Compound & System & Theory & Remark & Result \\
\hline
α-cristobalite SiO2(101) with 4.9 Si-H per nm² & etch step (*O)3SiH + HF(g) → (*O)2SiHF + *OH (HF breaking the Si-O back bond), periodic slab with a lateral area of 1.63 nm² & HSE06-D3(BJ)//r²SCAN+rVV10 & r2SCAN+rVV10 missed its lab check on barriers & E_act (adsorbed reactants → TS) 1.19 eV; transition-state energy minus the sum of the isolated reactant energies 0.92 eV; reverse barrier height 0.78 eV \\
otherwise H-saturated Si(001)(2×1) & reaction CH3* + H* → CH4(g) (recombinative desorption) at facing atoms of two dimer rows (Ge-CH3 and Ge-H), 2.36 nm² slab cell & HSE06-D3(BJ)//r²SCAN+rVV10 & r2SCAN+rVV10 missed its lab check on barriers; a state with two lone dangling bonds may have a lower, spin-polarized form & activation energy relative to the initial point of the path 2.43 eV; reverse reaction barrier relative to the adsorbed product state 1.15 eV \\
AlN(0001), with NH2 on three in four of the top Al atoms and NH3 on the rest & reaction N-H* + Mo(MeCp)(CO)2(NO) → N-Mo(CO)2(NO)* + MeCpH (Mo(MeCp)(CO)2(NO) = dicarbonyl(methylcyclopentadienyl)(nitrosyl)molybdenum), 1.00 nm² cell & rev-vdW-DF2//r²SCAN+rVV10 & r2SCAN+rVV10 missed its lab check on barriers; a higher saddle may lie on the way; the polar slab has an unscreened field & surface reaction barrier starting from the adsorbed state 2.94 eV; transition-state level, with the zero of energy at the separated reactants 2.35 eV \\
NH2/NH-terminated amorphous Si3N4 (4.3 NH2/nm², 4.3 NH/nm²) & reaction C2F3O2* + H2 → CF3COOH + H* at a full inhibitor layer of CF3COOH (bound by CF3COOH + NH2* → C2O2F3* + NH3; 3.4 per nm²), lateral cell area: 1.16 nm² & ωB97M-V//r²SCAN+rVV10 & r2SCAN+rVV10 missed its lab check on layers' densities and losses; its edge-sharing tetrahedra may be unusually reactive; one patch of a glass that a learned potential made; the slab has a lower form & surface reaction barrier starting from the adsorbed state 2.23 eV; transition-state level, with the zero of energy at the separated reactants 2.10 eV; energy change of reaction from isolated reactants to adsorbed products 0.33 eV; ΔE_r for non-interacting reactants going to non-interacting products 1.16 eV; energy required to desorb the gaseous product 0.83 eV \\
bare (110) face of molybdenum & reaction SiMe3(NMe2) → SiC4H12N* + CH3* (SiMe3(NMe2) = (dimethylamino)trimethylsilane), lateral cell area: 1.12 nm² & RPBE//r²SCAN+rVV10 & r2SCAN+rVV10 missed its lab check on barriers & surface reaction barrier starting from the adsorbed state 0.78 eV; transition-state level, with the zero of energy at the separated reactants 1.32 eV \\
a-HfO2 with a surface OH coverage of 6.7 per nm² & reaction C5H13O2Si* + H2 → C5H14O2Si + H* at a full inhibitor layer of trimethoxy(propyl)silane (bound by Si(nPr)(OMe)3 + H* → SiC5H13O2* + CH4O; 2.5 per nm²), lateral cell area: 1.19 nm² & rev-vdW-DF2//r²SCAN+rVV10 & r2SCAN+rVV10 missed its lab check on layers' densities and losses; a higher saddle may lie on the way; one patch of a glass that a learned potential made; the reference surface relaxed to a lower form & surface reaction barrier starting from the adsorbed state 2.02 eV; transition-state level, with the zero of energy at the separated reactants 1.97 eV \\
bare (0001) face of cobalt & reaction AcOH → OAc* + H* (by O-H scission; AcOH = acetic acid), lateral cell area: 0.84 nm² & RPBE//r²SCAN+rVV10 & r2SCAN+rVV10 missed its lab check on barriers & surface reaction barrier starting from the adsorbed state 0.74 eV; transition-state level, with the zero of energy at the separated reactants 0.66 eV \\
hydroxylated wurtzite ZnO(0001), with 5.6 bridging OH per nm² & reaction O-H* + GaEt3 → O-GaEt2* + C2H6 (first ligand exchange), 1.08 nm² cell & rev-vdW-DF2//r²SCAN+rVV10 & r2SCAN+rVV10 missed its lab check on barriers; the polar slab has an unscreened field & ΔE‡ (from an intermediate) 0.96 eV; ΔE‡ measured from the infinitely separated reactants -0.81 eV; reverse reaction barrier relative to the adsorbed product state 1.44 eV \\
Si(111):H with one H per top Si & etch step (*Si)3SiH + H2O(g) + NH3(g) → (*Si)3Si(OH) + H2(g) + NH3(g) (H2O replacing H, with NH3 as the proton's relay), lateral cell area of 1.15 nm² & r²SCAN+rVV10 & this method missed its lab check on barriers; a higher saddle may lie on the way; the saddle covers only part of the step & E(TS) − E(adsorbed state) 0.72 eV; relative energy of the transition state, with the separated reactants as zero 0.18 eV; activation energy of the reverse reaction, measured from the adsorbed products 0.99 eV \\
bare Ru(0001) & reaction RuCpEt(CO)2 → C9H9O2Ru* + H* (by C-H scission; RuCpEt(CO)2 = dicarbonyl(cyclopentadienyl)(ethyl)ruthenium), 1.01 nm² cell & RPBE//r²SCAN+rVV10 & r2SCAN+rVV10 missed its lab check on barriers; a lower path may exist & surface reaction barrier starting from the adsorbed state 0.37 eV; transition-state level, with the zero of energy at the separated reactants 0.13 eV \\
Si2N2O (amorphous) & reaction Si-O + NH3 → Si-NH2 + H-O of one molecule with one Si-O bond, one typical bond, r = 1.61 Å, θ(Si–O–Si) = 163°, nearest neighbors of attacked Si: 1 O and 3 N, of leaving O: 2 Si & r²SCAN+rVV10 & barely checked against measurements; a learned potential made the glass; other bonds change too; probably about 0.2 eV too low, to judge by coupled cluster on molecules; the highest of 2 saddles; includes the molecule's move from another atom, where it may react more easily; a higher saddle may lie on the way & E_a (from the molecule's lowest state next to the bond) 3.64 eV \\
clean GaAs(001)-c(4×4)α surface & reaction PH3(g) → PH2* + H* (dissociative adsorption; PH2 goes to the Ga atom and H to the As atom) at the two atoms of one dimer (bare Ga and bare As), dimer located midway along its block, lateral cell area 1.28 nm² & rev-vdW-DF2//r²SCAN+rVV10 & r2SCAN+rVV10 missed its lab check on barriers & barrier height referenced to the adsorbed state 1.32 eV; ΔE‡ measured from the infinitely separated reactants 0.68 eV; activation energy of the reverse reaction 0.98 eV \\
H-covered Si(001)-2×1, with one Sb atom in the nearest like top site that isn't bonded to the site & reaction H* + H* → H2(g) (recombinative desorption) at neighbouring atoms of two dimers in one row (Si-H and Si-H), no H on Sb, 2.36 nm² cell & ωB97M-V//r²SCAN+rVV10 & r2SCAN+rVV10 missed its lab check on barriers & ΔE‡ 2.84 eV; reverse reaction barrier relative to the adsorbed product state 0.17 eV; overall activation energy, largest rise from any state to a later one, with desorption included 2.84 eV \\
fluorinated β-Ga2O3 (010) surface with an F coverage of 11.6 nm⁻² & ligand transfer F* + HCOOH → HCOO* + HF, which hands HCOO to a top Ga atom (originally bonded to 3 F and 2 O), lateral cell area of 1.37 nm² & RPBE//r²SCAN+rVV10 & r2SCAN+rVV10 missed its lab check on barriers; a lower path may exist; the barrier may be largely the molecule's release from another site; the saddle may be that of another motion; the surface is metastable, as it has a lower form & E(TS) − E(adsorbed state) 0.99 eV; relative energy of the transition state, with the separated reactants as zero 0.35 eV; activation energy of the reverse reaction, measured from the adsorbed products 0.83 eV \\
amorphous MoO3 with 4.1 OH per nm² (a model of molybdenum's native oxide) & reaction Ru(dmpd)2 → Ru(dmpd)* + dmpd* (Ru(dmpd)2 = bis(2,4-dimethylpentadienyl)ruthenium), 1.46 nm² cell & optB88-vdW//r²SCAN+rVV10 & r2SCAN+rVV10 missed its lab check on barriers; a structure isn't fully relaxed; from a constrained structure, not a true saddle; includes a surface proton's move; its electronic state is in doubt; one patch of a glass that a learned potential made & surface reaction barrier starting from the adsorbed state 2.38 eV \\
clean Ge(001)-(2×1) surface & reaction BH3(g) → BH2* + H* (dissociative adsorption; BH2 goes to the B atom and H to the Ge atom) at the two atoms of one dimer (bare Ge and bare B), 2.56 nm² slab cell & RPBE//r²SCAN+rVV10 & r2SCAN+rVV10 missed its lab check on barriers; a higher saddle may lie on the way; a lower path may exist; the saddle covers only a later part of the step & barrier height referenced to the adsorbed state 0.65 eV; ΔE‡ measured from the infinitely separated reactants -0.93 eV; activation energy of the reverse reaction 0.14 eV \\
clean Si(001)-(2×1) surface & reaction SiH2Cl2(g) → SiHCl2* + H* (dissociative adsorption; SiHCl2 goes to the C atom and H to the Si atom) at the two atoms of one dimer (bare Si and bare C), 2.36 nm² slab cell & HSE06-D3(BJ)//r²SCAN+rVV10 & r2SCAN+rVV10 missed its lab check on barriers & barrier height referenced to the adsorbed state 0.20 eV; ΔE‡ measured from the infinitely separated reactants -0.50 eV; activation energy of the reverse reaction 2.35 eV; E_a,overall (largest energy increase from any state to a later one) 0.20 eV \\
W(110) + (2×1)-O(3-fold hollow) at θ = 1/2 & reaction H2 → H* + H*, lateral cell area: 1.13 nm² & optB88-vdW//r²SCAN+rVV10 & r2SCAN+rVV10 missed its lab check on barriers; the saddle may be that of another motion & surface reaction barrier starting from the adsorbed state 0.13 eV; transition-state level, with the zero of energy at the separated reactants 0.05 eV \\
bare C54-TiSi2(001) slab & reaction C3H9Si* + H2O → C3H10OSi + H* at a full inhibitor layer of (dimethylamino)trimethylsilane (bound by SiMe3(NMe2) → SiC3H9* + C2H6N*; 1.3 per nm²), lateral cell area: 1.57 nm² & rev-vdW-DF2//r²SCAN+rVV10 & r2SCAN+rVV10 missed its lab check on layers' densities and losses; a higher saddle may lie on the way; the slab has a lower form & surface reaction barrier starting from the adsorbed state 0.50 eV; transition-state level, with the zero of energy at the separated reactants -0.15 eV \\
amorphous WO3 slab with a surface OH density of 4.1 per nm², modeling the native oxide on tungsten & reaction RuCpEt(CO)2 → Ru(C5H5)(CO)2* + Et* (RuCpEt(CO)2 = dicarbonyl(cyclopentadienyl)(ethyl)ruthenium), lateral cell area: 1.46 nm² & optB88-vdW//r²SCAN+rVV10 & r2SCAN+rVV10 missed its lab check on barriers; from a constrained structure, not a true saddle; one patch of a glass that a learned potential made & surface reaction barrier starting from the adsorbed state 0.81 eV; transition-state level, with the zero of energy at the separated reactants -0.12 eV \\
bare (110) face of copper & reaction SiMe3(NMe2) → C5H14NSi* + H* (by C-H scission; SiMe3(NMe2) = (dimethylamino)trimethylsilane), lateral cell area: 1.08 nm² & RPBE//r²SCAN+rVV10 & r2SCAN+rVV10 missed its lab check on barriers & surface reaction barrier starting from the adsorbed state 1.29 eV; transition-state level, with the zero of energy at the separated reactants 1.83 eV \\
RuAl(110) with 9.0 F per nm² on its terrace & etch step *AlF2 + *F → AlF3(g) (the Al is an adatom, and takes F from the terrace), 1.00 nm² cell & rev-vdW-DF2//r²SCAN+rVV10 & not checked against measurements; its electronic state is in doubt; other bonds change too; r2SCAN+rVV10's magnetism here may be an artefact & forward activation energy, relative to the initial state (IS) 0.87 eV; activation energy of the reverse reaction, measured from the adsorbed products 0.50 eV; overall energy barrier, desorption included (largest energy rise from any state to any later state) 1.86 eV \\
otherwise H-saturated Ge(001)(2×1) & reaction GeH4(g) → GeH3* + H* (dissociative adsorption) at the two atoms of one dimer (bare Ge and bare Ge), 2.56 nm² slab cell & r²SCAN+rVV10 & this method missed its lab check on barriers & barrier height referenced to the adsorbed state 0.59 eV; ΔE‡ measured from the infinitely separated reactants 0.22 eV; activation energy of the reverse reaction 2.06 eV; E_a,overall (largest energy increase from any state to a later one) 0.59 eV \\
bare TiN(100) & reaction MoCl5 → MoCl5* (between the inhibitors) at a full inhibitor layer of 1-hexyne (bound by BuCCH → C6H9* + ½ H2; 5.6 per nm²), 1.78 nm² cell & rev-vdW-DF2//r²SCAN+rVV10 & not checked against measurements; the adsorbed precursor is ionized, so this holds only at about one per cell; the inhibitors move aside, over an unknown barrier; the top may be a constrained point on the way into the layer & surface reaction barrier starting from the adsorbed state 1.19 eV \\